Calculations on TiAlGe (Cmcm, No. 63) with r2SCAN meta-GGA yield a 4p orbital population per Ge atom (occupied states) of 2.8 and a Ge 4p-band center vs. E$_{F}$ (occupied states) of -3.81 eV. With r2SCAN+rVV10, we obtain for RbYZnBr$_{6}$ (P312, No. 149) a 4p orbital population per Rb atom (occupied states) of 6.0, a normalized first moment of the occupied Rb 4p projected density of states about the VBM of -8.90 eV, a 4d orbital population per Y atom (occupied states) of 1.6, a 3d orbital population per Zn atom (occupied states) of 10, a normalized first moment of the occupied Zn 3d projected density of states about the VBM of -5.21 eV and a 4p orbital population per Br atom (occupied states) of 5.5. Calculations on Fe$_{2}$Ni$_{2}$Pd$_{2}$Pt (C2/m, No. 12) with r2SCAN meta-GGA yield a 5d orbital population per Pt atom (occupied states) of 9.1 and a Pt 5d-band center vs. E$_{F}$ (occupied states) of -3.79 eV. Calculations on BaIr$_{2}$In$_{8}$ (C2/m, No. 12) with r2SCAN meta-GGA yield a 5p orbital population per In atom (occupied states) of 2.0 and an In 5p-band center vs. E$_{F}$ (occupied states) of -3.31 eV.